First-principles data

r²SCAN+SOC run on Al4VO7 in Cmcm finished: V orbital moment for magnetization along the c axis = -0.032 μ_B, orbital magnetic moment of vanadium with spins along the a axis = -0.032 μ_B
DFT (r2SCAN) run on Li3Rh2IrO6 in C2/m finished: cohesive energy including spin-orbit coupling = 4.58 eV atom⁻¹
DFT (r2SCAN) run on Ba2Zn2Si in C2/m finished: C44 = 21.4 GPa, C55 = 16.7 GPa, C66 = 15.7 GPa, C15 = -3.3 GPa, C25 = 3.2 GPa, C35 = -2.6 GPa
r²SCAN+rVV10 shifted to the HSE06 gap run on C17H17NO2S in P21 finished: n(589 nm) at 19° from the a axis = 1.81, real part of the refractive index for E ∥ b at 589 nm = 1.88, refractive index (589 nm, 24° from c) = 1.91
r²SCAN+rVV10 run on Rb3NaNp2Te6 in C2/m finished: convex hull distance ΔE_hull = 27 meV/atom, cohesive energy = 3.62 eV atom⁻¹, theoretical density = 5.55 g/cm^3, ΔHf (incl. SOC) = -1.239 eV atom⁻¹
DFT (r2SCAN) run on Ra2HgSn in Fm-3m finished: convex hull distance ΔE_hull = 0.0 meV/atom, cohesive energy = 2.30 eV atom⁻¹, theoretical density = 7.84 g/cm^3, ΔHf (incl. SOC) = -0.646 eV atom⁻¹
DFT (r2SCAN) run on Zr2Pd3Cu2 in C2/m finished: PDOS(EF) of zirconium 4d orbitals per eV per atom of Zr = 0.71, PDOS(EF) of palladium 4d orbitals per eV per atom of Pd = 0.12, PDOS(EF) of copper 3d orbitals per eV per atom of Cu = 0.12
DFT (r2SCAN) run on Ti3CuAl3Ge2 in P-62m finished: cell volume per atom = 15.2 Å3/atom
DFT (r2SCAN) run on C15 LuRh2 in Fd-3m finished: ε2^inter(3 eV) = 15, ε2^inter(5 eV) = 6.9
DFT (r2SCAN) run on FePd3Sb8 in R-3 finished: total magnetic moment per atom = 0.00 μ_B/atom
DFT (r2SCAN) run on rock-salt LaO in Fm-3m finished: plasma frequency ωp = 6.75 eV, Fermi-surface rms average of vF = 7.60 ×10⁵ m/s, product of resistivity and mean free path = 8.77 ×10⁻¹⁶ Ω m²
DFT (r2SCAN) run on CaZn in Pnma finished: CIELAB lightness = 88, CIELAB a* (+ red, − green) = -2, CIE b* = 6, CIELAB chroma C* = 6
DFT (r2SCAN) run on FeNi2Au in I4/mmm finished: mean Bader atomic volume of iron = 10.5 Å^3, mean Bader atomic volume of nickel = 11.3 Å^3, mean Bader atomic volume of gold = 17.6 Å^3
DFT (r2SCAN) run on Rb3Tl3PtO8 in R-3m finished: DOS effective mass md* of the conduction band = 0.52 m₀, Nc at 300 K = 9.5e+18 cm⁻³, ΔE to next CB = 1.61 eV, mh* = 2.0 m₀, hole density-of-states effective mass = 3.3 m₀, NV (300 K) = 1.5e+20 cm⁻³
r²SCAN+rVV10 run on RhI3 in C2/m finished: cell volume per atom = 32.5 Å3/atom
r²SCAN+rVV10 run on CuPdBr4 in C2/m finished: convex hull distance ΔE_hull = 27 meV/atom, cohesive energy = 2.80 eV atom⁻¹, theoretical density = 5.12 g/cm^3